DFT results

[r²SCAN] monoclinic scandium niobium oxide (ScNb2O6) (No. 14): E_f = -3.12 eV/atom
[r2SCAN+U] rhombohedral BiFeO3 (No. 161): largest d33 over all crystal orientations = 86.3 pC/N, maximum longitudinal piezoelectric stress coefficient = 4.97 C/m², max. clamped-film piezoelectric constant e31,f = 5.82 C/m², hydrostatic piezoelectric charge coefficient = 27.9 pC/N, algebraically smallest principal piezoelectric strain constant under a polar-axis field = 5.4 pC/N, maximum shear-mode piezoelectric charge coefficient = 166.72 pC/N
[r²SCAN] orthorhombic intermetallic MnFe4 (No. 69), (113) surface plane: surface energy σ = 2.26 J m-2
[r²SCAN] hexagonal barium iridium nitride (Ba3IrN3) (No. 176), (0001) surface plane: surface energy σ = 0.49 J m-2
[r²SCAN] orthorhombic manganese cobalt germanide (Mn6Co5Ge) (No. 65), (001) surface plane: surface energy σ = 1.92 J m-2
[PBEsol] trigonal calcium yttrium selenide (Ca2YSe3) (No. 164), wavelength: 633, thickness: 10: smallest eigenvalue of the plasma frequency tensor = 1.73 eV, second-highest principal plasma energy divided by the highest = 1, photon-energy span of the optically clear window above the lowest-lying plasmon mode = 1.19 eV, reflectance (633 nm) = 7 %, −Re(ε)/Im(ε) at a wavelength of 633 nm = 0.00, lightness L* = 41
[HSE06] LiBiSn3Te5 (R3m): volume per atom = 31.4 Å3/atom
[r²SCAN] tetragonal Cu2BeGeS4 (No. 82), temperature: 300: r2SCAN Boltzmann-transport lattice thermal conductivity κl along the best-conducting direction at 300 K = 8.27 W m-1 K-1, direction-averaged phonon thermal conductivity of the isotopically pure crystal at 300 K from the Boltzmann transport equation with r2SCAN = 8.33 W m-1 K-1, proportion of heat-carrying phonon scattering due to four-phonon interactions in an r2SCAN BTE calculation at 300 K = 10.5 %, Λ50 at 300 K (phonon BTE, r2SCAN) = 158.7 nm, κ_lat along the a axis at 300 K from the phonon Boltzmann equation in r2SCAN = 8.27 W m-1 K-1, component of the lattice thermal conductivity tensor along b at 300 K (DFT-r2SCAN, BTE) = 8.27 W m-1 K-1
[LDA] orthorhombic Cs2IrOCl5 (No. 63): reflectivity at 58.4 nm (TDDFT) = 10.3 %, reflectivity at 30.4 nm (TDDFT) = 0.43 %, attenuation length at a wavelength of 58.4 nm from time-dependent DFT = 10.1 nm, attenuation length at a wavelength of 30.4 nm from time-dependent DFT = 68.7 nm
[r2SCAN+rVV10] CdIn4Sb4S (R3m), (11-26) surface: surface energy σ = 0.64 J m-2
[r2SCAN+rVV10] trigonal neodymium bismuth selenide (Nd3Bi2Se) (No. 164) (remark: 4f moments left out): net magnetic moment μ = 0.00 μ_B/atom
[r²SCAN] triclinic DySbO4 (No. 2): E_f = -2.64 eV/atom